First-principles data

zinc blende silicon carbide, Mn on the Si site (MnSi), 3C polytype, charge -1, spin 2, about Cs symmetry, nucleus: C with 3 Si at 1.82 to 1.86 Å and 1 Mn at 2.01 Å, 2.01 Å from the atom with the most spin, mean of 2 alike | DD-PBE0 on HSE06 geometries | carbon-13 contact hyperfine coupling: -8.91 MHz | dipolar ¹³C hyperfine coupling constant T (A∥ = a_iso + 2T): -1.24 MHz | atomic spin population (Voronoi partitioning): -0.007 electrons
α-alumina (R-3c), complex of C on the Al site and Ge on the Al site (CAl–GeAl), charge -1, spin 1/2, about C3 symmetry, nucleus: C with 3 O at 1.41 Å and 1 Ge at 1.91 Å, part of the defect, 1.91 Å from the atom with the most spin | DD-PBE0 on HSE06 geometries (remark: this charge is never the stable one) | carbon-13 contact hyperfine coupling: 24.3 MHz | dipolar ¹³C hyperfine coupling constant T (A∥ = a_iso + 2T): 3.60 MHz | atomic spin population (Voronoi partitioning): 0.024 electrons
diamond-cubic Ge (Fd-3m), C on Ge's site next to N on Ge's site, at the measured lattice, charge 0, spin 1/2, about C3v symmetry, nucleus: C with 3 Ge at 1.99 Å, part of the defect and with the most spin | DD-PBE0 on HSE06 geometries | carbon-13 contact hyperfine coupling: 61.2 MHz | dipolar ¹³C hyperfine coupling constant T (A∥ = a_iso + 2T): 42.8 MHz | atomic spin population (Voronoi partitioning): 0.489 electrons
diamond (carbon), Ag substitutional (AgC), charge -1, spin 1, about C3v symmetry, nucleus: C with 4 C at 1.47 to 1.56 Å, 2.64 Å from the atom with the most spin, mean of 3 alike | PBEsol on HSE06 geometries | carbon-13 contact hyperfine coupling: -5.69 MHz | dipolar ¹³C hyperfine coupling constant T (A∥ = a_iso + 2T): 0.45 MHz | atomic spin population (Voronoi partitioning): 0.000 electrons
monoclinic zirconia (P2₁/c), complex of C on the O site and C on the O site (CO–CO), charge -1, spin 1/2, on the O site with 4 Zr at a mean 2.21 Å and the O site with 3 Zr at a mean 2.09 Å, about C1 symmetry, nucleus: C with 1 C at 1.44 Å and 4 Zr at 2.14 to 2.41 Å, part of the defect, 1.44 Å from the atom with the most spin | DD-PBE0 on HSE06 geometries (remark: this charge is never the stable one) | carbon-13 contact hyperfine coupling: -5.52 MHz | dipolar ¹³C hyperfine coupling constant T (A∥ = a_iso + 2T): 15.1 MHz | atomic spin population (Voronoi partitioning): 0.190 electrons
wurtzite aluminum nitride (P6₃mc), complex of C on the N site and Ti on the Al site (CN–TiAl), charge -1, spin 1/2, about Cs symmetry, nucleus: C with 3 Al at 1.89 to 1.92 Å and 1 Ti at 1.93 Å, part of the defect, 1.93 Å from the atom with the most spin | DD-PBE0 on HSE06 geometries | carbon-13 contact hyperfine coupling: -11.8 MHz | dipolar ¹³C hyperfine coupling constant T (A∥ = a_iso + 2T): 1.34 MHz | atomic spin population (Voronoi partitioning): -0.020 electrons